{"formula": "unsupported (010) nanosheet comprising 6 cationic layers of orthorhombic Pca21-Hf0.5Zr0.5O2", "case": "2 HF adsorbed for every 27 Å² of each face, alternately stacked Hf and Zr planes, polar direction parallel to c", "xc": "r2SCAN+rVV10", "remark": "not checked against measurements; the bare film is only metastable", "integral adsorption energy per HF, starting from the uncovered film (negative for exothermic uptake) [eV]": -2.540}
{"formula": "unsupported (100) nanosheet comprising 6 cationic layers of orthorhombic Pca21-ZrO2", "case": "polar c axis, coverage of 3 H2O per 26 Å² on each face", "xc": "PBEsol on r2SCAN+rVV10 geometries", "remark": "the same calculation in r2SCAN+rVV10 missed its lab check; the bare film is only metastable", "integral adsorption energy per H2O, starting from the uncovered film (negative for exothermic uptake) [eV]": -1.074}
{"formula": "a free-standing (101) film of 8 cation layers cut from polar orthorhombic (Pca21) HfO2", "case": "polar axis c, 1×2 cell, with 1 × (F⁻ added on the positive face and O replaced by F on the negative face) per 73 Å² cell", "xc": "one-shot HSE06 on r2SCAN+rVV10 orbitals and geometries", "remark": "not checked against measurements; includes the effect of the field from its faces' net charge; the bare film is only metastable", "energy of reaction of HF with the clean slab to give surface charges and H2O, per charge pair (negative if downhill) [eV]": -4.724}